Simulation summary

Within r2SCAN meta-GGA, cubic Bi6BaK (Fm-3m) is found to have a total magnetic moment per atom of 0.0 μB/atom.